Hg1 K1 Na1 Te2 (I-4m2), neutral Te-on-Hg antisite, 25-atom supercell, elemental reference states by PBEsol → formation energy E_f 0.9 eV
niccolite (nickel monoarsenide), neutral As-on-Ni antisite, Ni-rich limit, 32-atom supercell by r2SCAN → formation energy E_f 3.1 eV
Mg7 O8 Zn1 (Cm), neutral O-site vacancy (site 2 of 8), 32-atom supercell, elemental reference states by BEEF-vdW → formation energy E_f 5.6 eV
Bi1 Ga2 P1 (I-42d), neutral P-on-Bi antisite, 32-atom supercell, elemental reference states by HSE06 (remark: doubtful: it includes the strain energy of another functional's geometry) → formation energy E_f -0.5 eV
In7 P2 Sb5 (P1), neutral In-site vacancy (site 2 of 7), 28-atom supercell, elemental reference states by LDA (remark: doubtful: it includes the strain energy of another functional's geometry) → formation energy E_f 2.9 eV
C2 Hf1 Ta3 (P6_3/mmc), neutral O at an interstitial site, 48-atom supercell, elemental reference states by r2SCAN+rVV10 → formation energy E_f -5.0 eV
Cd7 S2 Se6 Sn1 (Cm), neutral Cd-site vacancy (site 6 of 7), 32-atom supercell, elemental reference states by vdW-DF-cx (remark: doubtful: it includes the strain energy of another functional's geometry) → formation energy E_f 1.8 eV
TiCu2Ge (P4/mmm), neutral Ti vacancy, 32-atom cell, from the pure elements by SevenNet-l3i5 (machine-learned potential) → formation energy E_f 1.6 eV
GaAl5P2As4 (P3m1), neutral Al vacancy (site 4 of 5), 48-atom cell, from the pure elements by PET-OMat-S (machine-learned potential) → formation energy E_f 4.3 eV
HfPtGe (Pnma), neutral H interstitial, 24-atom cell, from the pure elements by HSE06 (remark: doubtful: it includes the strain energy of another functional's geometry) → formation energy E_f 0.6 eV
Ga2 Mo1 Nb2 (P4/mbm), neutral Nb-on-Ga antisite, 30-atom supercell, elemental reference states by r2SCAN-L (remark: doubtful: it includes the strain energy of another functional's geometry) → formation energy E_f 3.3 eV
La1 Na2 Sb1 Te4 (P2/m), neutral La-on-Na antisite (site 1 of 2), 32-atom supercell, elemental reference states by r2SCAN → formation energy E_f -0.4 eV
Au1 In3 S8 Sn2 (R3m), neutral S-site vacancy (next to 3 In and 1 Sn), 28-atom supercell, elemental reference states by HSE06 (remark: doubtful: it includes the strain energy of another functional's geometry) → formation energy E_f 1.4 eV
Al3 Co2 Nb1 Ti2 (Pmm2), neutral Nb-on-Al antisite (next to 4 Al, 2 Nb and 6 Ti), 32-atom supercell, elemental reference states by r2SCAN → formation energy E_f 0.7 eV
C8 Ta7 V1 (P-1), neutral Ta-site vacancy (site 4 of 4), 32-atom supercell, elemental reference states by PBEsol → formation energy E_f 4.9 eV
Al1 Ga6 N8 Y1 (P-42m), neutral Al-on-Ga antisite (site 1 of 3), 32-atom supercell, elemental reference states by r2SCAN → formation energy E_f -1.9 eV
CaLa4Se5 (I4/m), neutral C interstitial, 30-atom cell, from the pure elements by HSE06 (remark: doubtful: it includes the strain energy of another functional's geometry) → formation energy E_f 1.9 eV
Al6 Au2 Pd1 (C2/m), neutral Al-site vacancy (next to 6 Al, 2 Au and 2 Pd), 45-atom supercell, elemental reference states by PBEsol → formation energy E_f 2.1 eV
trirutile LiNbWO6, neutral Nb-on-W antisite, 36-atom supercell, elemental reference states by HSE06 (remark: doubtful: it includes the strain energy of another functional's geometry) → formation energy E_f 1.0 eV
Sc4H11F (Cm), neutral O interstitial, 32-atom cell, from the pure elements by r2SCAN → formation energy E_f -3.3 eV
BaSr2Mg (C2/m), neutral C interstitial, 32-atom cell, from the pure elements by r2SCAN → formation energy E_f 1.3 eV
Zn4SSe3 (I-42m), neutral Se vacancy (site 2 of 2), 32-atom cell, from the pure elements by PBEsol → formation energy E_f 3.4 eV
Fe2CoNi5 (Pbam), neutral Co-on-Ni antisite (site 3 of 3), 32-atom cell, from the pure elements by r2SCAN+rVV10 (remark: doubtful: it includes the strain energy of another functional's geometry) → formation energy E_f 0.1 eV
Mo2Re2S5Te3 (Pm), neutral Re vacancy (4-fold site), 48-atom cell, from the pure elements by LDA (remark: doubtful: it includes the strain energy of another functional's geometry) → formation energy E_f 1.6 eV